crystal & case & functional & remark & E^f (q = +2) [eV] \\
\hline
an O vacancy near the interface of amorphous HfO2 on amorphous Al2O3 & 5.5 Å into the amorphous HfO2 from interface 1, at a site bonded to 3 Hf, Fermi level at the VBM of amorphous HfO2, against O2 molecules & r2SCAN & one site in one model; not converged with the cell's size; a lower structure may be missing; not checked against measurements & -0.55 \\